First-principles data

| crystal | symmetry | case | functional | remark | result |
|---|---|---|---|---|---|
| YInAlN3 | P3m1 | O substituting for N (next to 3 Al and 3 Y), 1 in 12 | GGA-PBE | - | computed widest gap near the Fermi level 1.551 eV; computed gap between filled and empty levels 0.000 eV |
| YNi2Si2 | I4/mmm | (100) surface, 5.9 Å film | GGA-PBE | - | work function 4.2 eV |
| SiGeO4 | P-421m | (100) surface, 8.7 Å film | PBE+D3(BJ) | - | electron affinity 5.5 eV |
| CoCu₂ | - | slab model of the (001) surface, about 11 Å thick, with silver in place of the outermost copper | r²SCAN | - | density of states within about 0.2 eV of the Fermi level 0.724 states/eV per atom; spin polarisation near the Fermi level -61.26 %; largest spin moment on one atom 1.872 μB |
| TiMo₃CN | Imm2, #44 | (010)-oriented surface, 6.4 Å slab | MACE-MPA-0 (machine-learned potential) | - | surface energy 2.1 J/m² |
| CoSi₂ | - | slab model of the (111) surface, about 12 Å thick, with copper in place of the outermost silicon | GGA-PBE | doubtful | height between the outermost atoms 10.73 Å |
| AgInTe₂ | I4̄2d, #122 | (110)-oriented surface, 9.1 Å slab | r²SCAN | - | electron affinity 4.0 eV |
| ZrSi₂ | Fddd, #70 | substitutional nickel on the silicon site (NiSi), on 1 of 24 sublattice sites | GGA-PBE | - | lattice constant a 5.110 Å; lattice constant b 8.663 Å; lattice constant c 9.023 Å; mean distance from the doped site to its 14 nearest neighbours 2.950 Å; change in volume per atom -0.025 % |
| Pt₃Au | C2/c, #15 | - | GGA-PBE | - | volume 16 Å³ per atom |
| VSeTe | P3̄m1, #164 | nanosheet, 3-layer stack | DFT-LDA | - | density of states at the Fermi level 0.742 states/eV per atom; spin polarisation near the Fermi level 3.38 %; largest spin moment on one atom 0.544 μB |
| Bi₃SbTe₆ | Pm, #6 | nanosheet, number of layers: 1 | DFT-LDA | - | computed band gap 0.8 eV |
| BiSbS₃ | R3m, #160 | - | PBE+D3(BJ) | - | lattice constant a 3.949 Å; lattice constant c 27.30 Å; density 5.768 g/cm³; mean distance to the nearest neighbour 2.737 Å; mean distance from S to its 3 nearest neighbours 2.762 Å |